Task: estimate the HSE06 result for RbScO2 (#164).
Answer: E_form -2.7 eV/atom

Task: estimate the HSE06+D3 result for LuYO2I2 (#51).
Answer: E_form -2.9 eV/atom

Q: What does PBE give for ScTiSb (I4/mmm)?
A: The E_form is -0.7 eV/atom.

Task: estimate the r2SCAN result for ZrRh (Pnma).
Answer: E_form -0.9 eV/atom

Q: What does r²SCAN+U give for CaNiF5 (#71)?
A: The E_form is -2.9 eV/atom.

Q: What does r2SCAN give for Cs3SrTlPb3 (#12)?
A: The E_form is -0.4 eV/atom.

Task: estimate the r2SCAN result for Na4NH2(NH2) (#8).
Answer: E_form -0.3 eV/atom

Q: What does r²SCAN+U give for Co2F7 (#8)?
A: The E_form is -1.8 eV/atom.

Q: What does PBE give for Ru2FeSi (Fm-3m)?
A: The E_form is -0.3 eV/atom.

Q: What does r2SCAN give for ZrBeP (P63/mmc) (no spin)?
A: The E_form is -0.9 eV/atom.

Q: What does PBE+U give for Cs2TlMnCl6 (#166)?
A: The E_form is -1.7 eV/atom.

Task: estimate the r2SCAN result for K2PtAs2 (Cmcm).
Answer: E_form -0.6 eV/atom

Task: estimate the optB86b-vdW result for Ga2SnBr8 (#12).
Answer: E_form -0.8 eV/atom

Q: What does r²SCAN+rVV10 give for Hg2SnSe4 (#121)?
A: The E_form is -0.3 eV/atom.

Task: estimate the r²SCAN+rVV10 result for ScBr3 (#167).
Answer: E_form -1.9 eV/atom
Measurements on ScBr3 (R-3) find a formation enthalpy of -751 kJ/mol (298 K).

Q: What does PBE give for PbAl2O4 (Amm2)?
A: The E_form is -2.4 eV/atom.

Task: estimate the r2SCAN result for Ba3Nb6Si4O26 (#189).
Answer: E_form -3.1 eV/atom

Task: estimate the r2SCAN result for EuCd2P2 (P-3m1).
Answer: E_form -0.8 eV/atom

Task: estimate the r2SCAN result for ZrTcSi (#189).
Answer: E_form -0.9 eV/atom

Task: estimate the r2SCAN result for Sr2NiFeO6 (#139).
Answer: E_form -2.0 eV/atom

Q: What does r2SCAN give for CsHAs2O6 (I-4)?
A: The E_form is -1.4 eV/atom.

Q: What does r²SCAN+rVV10 give for TiFeAs (P4/nmm)?
A: The E_form is -0.7 eV/atom.

Task: estimate the r²SCAN+U result for Ba2CoTaO6 (Fm-3m) (no spin).
Answer: E_form -2.8 eV/atom

Task: estimate the r²SCANh result for Ba2Hf3O8 (#65).
Answer: E_form -3.7 eV/atom

Task: estimate the r2SCAN result for Sr2Gd2O5 (#166).
Answer: E_form -3.4 eV/atom

Task: estimate the r2SCAN result for HfNiGe (#62).
Answer: E_form -0.8 eV/atom

Q: What does PBE give for CeAu2Si2 (#139)?
A: The E_form is -0.6 eV/atom.

Q: What does r2SCAN give for La2Cu9Ga8 (#166)?
A: The E_form is -0.3 eV/atom.

Q: What does r2SCAN give for DyRh4In3 (Im-3m)?
A: The E_form is -0.7 eV/atom.

Task: estimate the r2SCAN result for YRhSi (#189).
Answer: E_form -1.0 eV/atom

Q: What does r2SCAN give for BaTe2O7 (#13)?
A: The E_form is -1.6 eV/atom.

Task: estimate the r²SCAN+rVV10 result for AgInGeS4 (I-4).
Answer: E_form -0.5 eV/atom